Computed values

When Ta2Pd (Fmmm) is calculated with r2SCAN, the real relative permittivity (n² − k²) at 633 nm is -3.2 and the imaginary part of the dielectric constant at a wavelength of 633 nm is 27. When Co3MnTe4 (P-43m) is calculated with r2SCAN, the d(log moment)/d(log volume) is 0.40 and the bulk modulus (K) is 26.8 GPa. We ran r2SCAN on Y8Sn5Sb (yttrium tin antimonide) (I-4, No. 82) and found that its magnetization M is 0.06 μB per atom. We ran r2SCAN on PdAg2Au2 intermetallic (P-1, No. 2) and found that its maximum ρλ over the transport axes is 14.4 ×10⁻¹⁶ Ω m². When VPb3Br2Cl6 (C2/m, No. 12) is calculated with r²SCAN+U+rVV10, the electron DOS effective mass is 1.1 mₑ, the effective density of states in the conduction band at 300 K is 3.1e+19 cm⁻³, the E(next same-spin CB) − E(lowest CB) is 0.26 eV, the hole DOS mass mdh is 16 mₑ, the VB effective density of states at 300 K is 1.6e+21 cm⁻³ and the valence-band separation Ev1 − Ev2 within the VBM spin channel is 0.01 eV. We ran r²SCAN+rVV10 on Y5Pd2Te2 (yttrium palladium telluride) (Cmce, No. 64) and found that its hyperbolic window width is 0.00 eV and its mean imaginary dielectric constant ε₂ due to interband transitions at wavelengths of 800 to 2500 nm is 27. When CePdI6 (P-31m) is calculated with r²SCAN+rVV10, the volume per atom is 39.2 Å^3/atom. When BaMnCm2S5 (I4/mcm, No. 140) is calculated with r²SCAN shifted to the HSE06 gap, the calculated absorption onset relative to the band gap is 0.13 eV, the E_onset (direct absorption, α = 10/μm) is 2.91 eV, the direct absorption coefficient at 589 nm is 0.00 per μm and the ideal solar cell efficiency for a 0.5 μm thick absorber with direct absorption only is 13.5 %.